DFT results

r2SCAN+rVV10 gives the reaction 1/2 Cl2(g) → Cl(surface) on initially bare Al(111), after adsorbing 14.5 Cl per nm² (0.83 nm² cell) (remark: this method missed its lab check; a rebuilt layer, which a real surface needn't reach) a mean reaction energy (from zero up to this coverage) of -2.32 eV and a mean reaction energy (from 10.9 per nm² up to this coverage) of -2.26 eV.
r2SCAN+rVV10 on rescaled rev-vdW-DF2 geometries gives Al/Co-terminated CoAl(110) with one Al atom 2.1 Å below the surface replaced by P (remark: the same calculation in rev-vdW-DF2 missed its lab check on pure metals; the slab may have a lower magnetic state) a substitution energy (P taken from gaseous PH3 minus 3/2 H2, Al returned to solid Al) of -0.09 eV and a segregation energy (from the like site 4.1 Å deep, negative if this site is favored) of -0.62 eV.